Computed values

ZB GaAs, Ga-site Zn adjacent to an As vacancy, net magnetization 1 μB (q = -1), 0 μB (q = -2) by r²SCAN (remark: one charge is never the lowest (negative U); such values missed their lab check) => relaxation energy (charge -1, from the geometry of charge -2) 0.34 eV, relaxation energy (charge -2, from the geometry of charge -1) 0.46 eV
hexagonal La2O3 (P-3m1), vanadium (V, which isn't a vacancy) on La's site, net spin 0 μB at charge +2 and 1 μB at charge +1 by HISS (remark: such values missed their lab check) => relaxation energy (charge +2, from the geometry of charge +1) 1.50 eV, Huang Rhys factor (charge +2, from the geometry of charge +1) 39, effective phonon energy (charge +2, along the +2/+1 configuration coordinate) 35 meV, relaxation energy (charge +1, from the geometry of charge +2) 1.53 eV, Huang Rhys factor (charge +1, from the geometry of charge +2) 40, effective phonon energy (charge +1, along the +2/+1 configuration coordinate) 35 meV
sapphire (Al2O3), Al-site In, net magnetization 0 μB (q = 0), 1 μB (q = -1) by r²SCAN (remark: one charge is never the lowest (negative U); such values missed their lab check) => relaxation energy (charge 0, from the geometry of charge -1) 1.56 eV, Huang Rhys factor (charge 0, from the geometry of charge -1) 34, effective phonon energy (charge 0, along the 0/-1 configuration coordinate) 39 meV, effective phonon energy (charge -1, along the 0/-1 configuration coordinate) 36 meV, emission width at 0 K (hole capture at charge -1) 0.69 eV
ordered Hf0.5Zr0.5O2 (Pc), O-site S, O position, neighbour shell 2 Hf + 1 Zr averaging 2.11 Å, spin moment 0 μB at q = +2, 1 μB at q = +1, metastable at q = +1 by r²SCAN (remark: one charge is never the lowest (negative U); such values missed their lab check) => relaxation energy (charge +2, from the geometry of charge +1) 1.92 eV, relaxation energy (charge +1, from the geometry of charge +2) 2.76 eV
zincite (ZnO), Zn-site Au, net magnetization 0 μB (q = +1), 1 μB (q = 0) by DD-r²SCAN (remark: a lower electronic state was found; such values missed their lab check) => relaxation energy (charge +1, from the geometry of charge 0) 1.23 eV, relaxation energy (charge 0, from the geometry of charge +1) 2.02 eV
4H-SiC, Si-site Ge adjacent to C-site S, on the hexagonal C and hexagonal Si sites, net moment 1 μB at charge +1 and 0 μB at charge 0 by r²SCAN (remark: the pair isn't bound at some charges; such values missed their lab check) => relaxation energy (charge +1, from the geometry of charge 0) 0.50 eV, Huang Rhys factor (charge +1, from the geometry of charge 0) 9.8, effective phonon energy (charge +1, along the +1/0 configuration coordinate) 46 meV, relaxation energy (charge 0, from the geometry of charge +1) 0.29 eV, Huang Rhys factor (charge 0, from the geometry of charge +1) 5.2, effective phonon energy (charge 0, along the +1/0 configuration coordinate) 45 meV
Ga1 In1 O4 Zn1 (P2/m), Zn-on-Ga antisite defect adjacent to a Ga vacancy, cation-ordered cell, M = 4 μB at charge +2, M = 3 μB at charge +1 by r²SCAN (remark: the same atoms are lower as another defect; one charge would lose its carrier to a band; depends on the cell's size; from an extrapolated curve; such values missed their lab check) => relaxation energy (charge +2, from the geometry of charge +1) 0.32 eV, Huang Rhys factor (charge +2, from the geometry of charge +1) 9.4
wurtzite AlN (P63mc), Hf on Al's site next to a vacancy of N, net spin 1 μB at charge +1 and 2 μB at charge 0 by HISS (remark: such values missed their lab check) => relaxation energy (charge +1, from the geometry of charge 0) 0.79 eV, Huang Rhys factor (charge +1, from the geometry of charge 0) 14, effective phonon energy (charge +1, along the +1/0 configuration coordinate) 46 meV, relaxation energy (charge 0, from the geometry of charge +1) 0.78 eV, Huang Rhys factor (charge 0, from the geometry of charge +1) 14, effective phonon energy (charge 0, along the +1/0 configuration coordinate) 47 meV
β-Si3N4, Si-site Hf adjacent to a N vacancy, at the N site with 3 Si neighbors (average distance 1.74 Å), spin moment 0 μB in the -1 charge state and 1 μB in the -2 charge state, with the -1 charge state in a metastable structure by HSE06 (remark: such values missed their lab check) => relaxation energy (charge -1, from the geometry of charge -2) 0.67 eV, Huang Rhys factor (charge -1, from the geometry of charge -2) 13, effective phonon energy (charge -1, along the -1/-2 configuration coordinate) 40 meV, relaxation energy (charge -2, from the geometry of charge -1) 0.65 eV, Huang Rhys factor (charge -2, from the geometry of charge -1) 13, effective phonon energy (charge -2, along the -1/-2 configuration coordinate) 39 meV
alpha-quartz SiO2 (P3221), Al on Si's site next to C on Si's site, net spin 2 μB at charge +1 and 1 μB at charge 0 by DD-r²SCAN (remark: such values missed their lab check) => relaxation energy (charge +1, from the geometry of charge 0) 1.51 eV, Huang Rhys factor (charge +1, from the geometry of charge 0) 30, effective phonon energy (charge +1, along the +1/0 configuration coordinate) 43 meV, relaxation energy (charge 0, from the geometry of charge +1) 1.85 eV, Huang Rhys factor (charge 0, from the geometry of charge +1) 31, effective phonon energy (charge 0, along the +1/0 configuration coordinate) 54 meV
wurtzite GaN, Ga-site Ge adjacent to a Ga vacancy, net magnetization 1 μB (q = -1), 0 μB (q = -2) by r²SCAN (remark: such values missed their lab check) => relaxation energy (charge -1, from the geometry of charge -2) 0.35 eV, Huang Rhys factor (charge -1, from the geometry of charge -2) 7.7, effective phonon energy (charge -1, along the -1/-2 configuration coordinate) 34 meV, relaxation energy (charge -2, from the geometry of charge -1) 0.52 eV, Huang Rhys factor (charge -2, from the geometry of charge -1) 11, effective phonon energy (charge -2, along the -1/-2 configuration coordinate) 41 meV
zircon-type ZrSiO4, Zr vacancy, net magnetization 0 μB (q = -2), 1 μB (q = -3) by HSE06 (remark: a lower electronic state was found; one charge is never the lowest (negative U); such values missed their lab check) => relaxation energy (charge -2, from the geometry of charge -3) 2.65 eV, relaxation energy (charge -3, from the geometry of charge -2) 4.54 eV
c-In2O3, O-site Te, net magnetization 1 μB (q = +5), 0 μB (q = +4) by DD-r²SCAN (remark: one charge is never the lowest (negative U); it has rearranged away from the named sites; an unsure charge correction; such values missed their lab check) => relaxation energy (charge +5, from the geometry of charge +4) 0.91 eV, Huang Rhys factor (charge +5, from the geometry of charge +4) 29, effective phonon energy (charge +5, along the +5/+4 configuration coordinate) 27 meV, relaxation energy (charge +4, from the geometry of charge +5) 1.01 eV, Huang Rhys factor (charge +4, from the geometry of charge +5) 31, effective phonon energy (charge +4, along the +5/+4 configuration coordinate) 29 meV
tetragonal SrTiO3, Ti-site Cu, total magnetic moment 1 μB for q = 0 and 2 μB for q = -1, metastable configuration at q = 0 by HISS (remark: may be a broken-symmetry spin state; depends on the cell's size; may include a distortion of the host itself; from an extrapolated curve; such values missed their lab check) => relaxation energy (charge -1, from the geometry of charge 0) 1.31 eV, Huang Rhys factor (charge -1, from the geometry of charge 0) 31
wurtzite BeO (P63mc), vacancy of Be, net spin 2 μB at charge 0 and 1 μB at charge -1 by DD-r²SCAN (remark: such values missed their lab check) => relaxation energy (charge 0, from the geometry of charge -1) 1.37 eV, Huang Rhys factor (charge 0, from the geometry of charge -1) 14, effective phonon energy (charge 0, along the 0/-1 configuration coordinate) 91 meV, relaxation energy (charge -1, from the geometry of charge 0) 1.49 eV, Huang Rhys factor (charge -1, from the geometry of charge 0) 14, effective phonon energy (charge -1, along the 0/-1 configuration coordinate) 103 meV
β-Ga2O3 (C2/m), interstitial H next to interstitial O, net spin 1 μB at charge 0 and 0 μB at charge -1, in a metastable form at charge 0 by r²SCAN (remark: one charge is never the lowest (negative U); from an extrapolated curve; such values missed their lab check) => relaxation energy (charge 0, from the geometry of charge -1) 1.05 eV, Huang Rhys factor (charge 0, from the geometry of charge -1) 38
baddeleyite (ZrO2), O-site N, at the O site with 3 Zr neighbors (average distance 2.09 Å), spin moment 0 μB in the +3 charge state and 1 μB in the +2 charge state, with the +2 charge state in a metastable structure by r²SCAN (remark: one charge is never the lowest (negative U); the spin is unsure; a lower electronic state was found; from an extrapolated curve; such values missed their lab check) => relaxation energy (charge +2, from the geometry of charge +3) 3.64 eV
m-HfO2, Hf-site Si adjacent to interstitial H, net magnetization 0 μB (q = +1), 1 μB (q = 0) by HSE06 (remark: one charge is never the lowest (negative U); from an extrapolated curve; such values missed their lab check) => relaxation energy (charge 0, from the geometry of charge +1) 2.31 eV
diamond-cubic Ge (Fd-3m), substitutional B adjacent to substitutional N, net magnetization 0 μB (q = 0), 1 μB (q = -1) by HSE06 (remark: the pair isn't bound at some charges; such values missed their lab check) => relaxation energy (charge 0, from the geometry of charge -1) 0.08 eV, Huang Rhys factor (charge 0, from the geometry of charge -1) 3.8, effective phonon energy (charge 0, along the 0/-1 configuration coordinate) 21 meV, relaxation energy (charge -1, from the geometry of charge 0) 0.06 eV, Huang Rhys factor (charge -1, from the geometry of charge 0) 3.4, effective phonon energy (charge -1, along the 0/-1 configuration coordinate) 19 meV
HfSiO4 (I41/amd), Cu on Hf's site, net spin 1 μB at charge -2 and 0 μB at charge -3 by HISS (remark: such values missed their lab check) => relaxation energy (charge -2, from the geometry of charge -3) 1.10 eV, Huang Rhys factor (charge -2, from the geometry of charge -3) 24, effective phonon energy (charge -2, along the -2/-3 configuration coordinate) 38 meV, relaxation energy (charge -3, from the geometry of charge -2) 1.08 eV, Huang Rhys factor (charge -3, from the geometry of charge -2) 25, effective phonon energy (charge -3, along the -2/-3 configuration coordinate) 36 meV
ZnTe (F-43m), vacancy of Zn, net spin 0 μB at charge 0 and 1 μB at charge -1 by r²SCAN (remark: the spin is unsure; one charge would lose its carrier to a band; such values missed their lab check) => relaxation energy (charge -1, from the geometry of charge 0) 1.60 eV
diamond cubic Si, substitutional Bi adjacent to a Si self-interstitial, total magnetic moment 0 μB for q = +1 and 1 μB for q = 0, metastable configuration at q = +1 by DD-r²SCAN (remark: it has rearranged away from the named sites; such values missed their lab check) => relaxation energy (charge +1, from the geometry of charge 0) 0.03 eV, Huang Rhys factor (charge +1, from the geometry of charge 0) 3.1, effective phonon energy (charge +1, along the +1/0 configuration coordinate) 11 meV, relaxation energy (charge 0, from the geometry of charge +1) 0.04 eV, Huang Rhys factor (charge 0, from the geometry of charge +1) 3.2, effective phonon energy (charge 0, along the +1/0 configuration coordinate) 12 meV
cubic diamond (C), substitutional Na, net magnetization 3 μB (q = 0), 2 μB (q = -1) by HSE06 (remark: the spin is unsure; such values missed their lab check) => relaxation energy (charge 0, from the geometry of charge -1) 0.09 eV, Huang Rhys factor (charge 0, from the geometry of charge -1) 3.1, effective phonon energy (charge 0, along the 0/-1 configuration coordinate) 30 meV, relaxation energy (charge -1, from the geometry of charge 0) 0.12 eV, Huang Rhys factor (charge -1, from the geometry of charge 0) 3.3, effective phonon energy (charge -1, along the 0/-1 configuration coordinate) 37 meV